compound & space group & method & remark & ΔE$_{f}$ [eV/atom] \\
\hline
HfWO$_{4}$ & P4/mmm, #123 & GGA-PBE & doubtful: it includes the strain energy of another functional's geometry & -2.45 \\